Simulation summary

compound	space group	method	formation energy [eV/atom]
Li2CuTaSe2S2	Fmm2	PET-MAD-S 1.6 (machine-learned potential)	-1.04